According to SevenNet-l3i5 (machine-learned potential), Hf4S4TeSe3 (space group No. 1) (remark: doubtful: it includes the strain energy of another functional's geometry) has a formation energy referenced to the C2/m phases of HfSSe and HfSTe of 2.068 meV/atom.